Calculated properties

low-density non-crystalline InGaZnO4 (mass density 5.24 g/cm³), O atom (bonded to 3 Ga at 1.85 to 1.91 Å), defect-free quenched configuration #7
functional: HSE06 on r2SCAN geometries
remark: such values missed their lab check; a learned potential made the glass
¹⁷O C_Q: 6.63 MHz